First-principles data

Q: What does PBEsol give for platinum cluster containing 3 atoms, supported on ruthenium(0001) (prior to any reaction with the substrate) (remark: the same calculation in r2SCAN+rVV10 missed its lab check)?
A: The energy of the heaped or upright form less the flat-lying form is 1.96 eV.

Q: What does LAK on r²SCAN geometries give for an O vacancy (charge +1; the missing O was bonded to 4 In; nearest metals In at 2.0 Å, In at 2.3 Å, In at 2.4 Å, In at 2.8 Å and Zn at 3.7 Å) in amorphous In-Zn oxide (In:Zn = 2:1) (remark: not checked against measurements; a learned potential made the glass; the structure isn't a minimum in HSE06; it may ionize in a larger cell; this form is never the stable one in HSE06)?
A: The root-mean-square width of the entire electron spin resonance spectrum arising from indium, gallium and hydrogen hyperfine interactions is 417.0 mT, the standard deviation of the full EPR spectrum due to In, Ga and H hyperfine splittings excluding the largest-contributing nucleus is 13.7 mT and the PR_spin (fraction of cell, ≈170 atoms) is 0.036.

Q: What does PBEsol ΔSCF on r²SCAN+rVV10 geometries give for a Cl atom (in Cl3Hf; bonded to Hf; accepting an H bond from O; one of 3 alike) of the adsorbed product of the step O-H* + HfCl4 → O-HfCl3* + HCl on α-quartz SiO2(10-10) with 7.6 vicinal silanols per nm² (adsorbed at an areal density of 0.76/nm²) (remark: its lab check passed, but had no case like this; the product may have lower forms)?
A: The BE(Cl 2p3/2) relative to E_vac of the surface prior to adsorption (single-line experimental calibration) is 204.51 eV.

Q: What does HSE06-D3(BJ)//r²SCAN+rVV10 give for the etch step (*Si)2Si(OH)2 + OH(g) → (*Si)Si(OH)3 + *Si• (OH• breaking the Si-Si back bond; once the site has reacted with 1 H2O) on Si(100)(2×1)-H, one H atop each dimer atom (lateral cell area of 1.18 nm²) (remark: not checked against measurements; its electronic state is in doubt)?
A: The ΔE_rxn (separated reactants → product) is -2.36 eV.

Q: What does r²SCAN+rVV10 give for RP-structured Sr₃Sn₂O₇ (Cmc21 symmetry, no applied stress, a ≤ b in the frame of the ideal RP cell) (remark: not checked against measurements)?
A: The average polar displacement of Sn along a is 0.004 Å, the average polar displacement of Sn along b is 0.004 Å, the mean polar displacement Δ_Sn along c is 0.000 Å and the ionic dipole moment per unit volume from formal charges is 2.4 μC/cm2.

Q: What does RPBE + defect scattering theory give for off-center F on W's site in W in Im-3m (remark: spin-orbit coupling would change it)?
A: The specific residual resistivity (dilute limit) is 16.3 μΩ cm per at.%.

Q: What does ωB97M-V/SMD//B3LYP-D4 give for the second transition state in the aqueous cleavage of the Si-O bond of Si(OSiH3)(OH)2-OSiH3 (a cluster model of SiO2) by water (3 further explicit waters, in pure water, associative path; at this point: 2 H transfers)?
A: The Wiberg index of the scissile Si–O bond to the leaving group is 0.55, the central Si atomic charge (IAO) is 1.86 e and the leaving-oxygen IAO charge is -1.03 e.

Task: estimate the HSE06 on r²SCAN+rVV10 geometries result for a free-standing (110) slab of monoclinic (P21/c) HfO₂ with 8 cation layers (after replacement of 3 O with 3 NH per 38 Å² on each of the two surfaces) (remark: not checked against measurements; sensitive to the arrangement of H; the k-mesh can miss a band edge).
Answer: χ (bulk CBM, two-surface average) 0.34 eV